First-principles data

r2SCAN with HSE06 band edges gives a Re dopant on an Al site in CuAu-ordered GaAlAs2 (an ordered alloy, in the growth that favours it most, with chemical potentials relative to the elements of 0 eV for Re and -1.09 eV for Al) (remark: the defect may not keep this charge in a larger cell; not checked against measurements) a formation energy at the VBM for charge state +3 of 2.46 eV, a formation energy at the VBM for charge state -2 of 6.56 eV and a formation energy at the VBM for charge state -3 of 8.89 eV.
r2SCAN+rVV10 gives the reaction H(surface) + HF(g) → F(surface) + H2(g) on germanium (111), monolayer hydrogen-terminated (one H per top Ge atom), after 4.8 H per nm² are replaced by fluorine (1.25 nm² cell) (remark: this method missed its lab check on metals) an integral reaction energy at this coverage, averaged from zero coverage of -0.34 eV and an average ΔE of reaction over the coverage range from 2.4 per nm² to the present coverage of -0.29 eV.
r2SCAN molecular dynamics predicts that the Ga primary knock-on atom (PKA) in GaN [P6_3mc, #186] (wurtzite structure, bonded to 4 N, 192-atom cell at 0 K, kicked along [0.91 -0.22 -0.69 -1], 48° from pointing at a bonded neighbour, on a line that passes 0.9 Å from the N atom 4.5 Å ahead) has a largest single-atom E_kin excluding the struck atom, following a recoil of 29.7 eV of 4.8 eV.
LAK on r2SCAN geometries gives an O atom (bonded to 1 In and 3 Zn; to 4 Zn without the defect; 2.13 Å from the defect) at interstitial H (charge -1; as H on metal; nearest metals Zn at 1.5 Å, Zn at 1.8 Å, Zn at 1.9 Å, Zn at 2.9 Å and Zn at 3.4 Å) in amorphous multicomponent oxide with In, Ga and Zn cations in a mole ratio of 2:1:3 (remark: such values missed their lab check; a learned potential made the glass; usually not the lowest form at this charge; includes a lasting rearrangement of the glass) a C_Q(¹⁷O) of 2.11 MHz.